DFT results

## α-cristobalite SiO2(101) with 4.9 single silanols per nm², reaction O-Fe(iPr-amd)* + H2S → O-Fe(SH)* + HiPr-amd (co-reactant's ligand exchange; following O-H* + Fe(iPr-amd)2 → O-Fe(iPr-amd)* + HiPr-amd; the grafted Fe is bonded to one O and one OH of the surface; iPr-amd = N,N'-diisopropylacetamidinato), 1.63 nm² cell
transition-state theory on r2SCAN+rVV10 results
remark: this method missed its lab check on barriers; the products lie above the transition state
log₁₀ of the first-order rate constant for reaction from the adsorbed state, in s⁻¹, at 100 °C: 9.7
log₁₀ of the first-order rate constant for reaction from the adsorbed state, in s⁻¹, at 200 °C: 10.3
log₁₀ of the first-order rate constant for reaction from the adsorbed state, in s⁻¹, at 300 °C: 10.6
log₁₀ of the first-order rate constant for reaction from the adsorbed state, in s⁻¹, at 400 °C: 10.9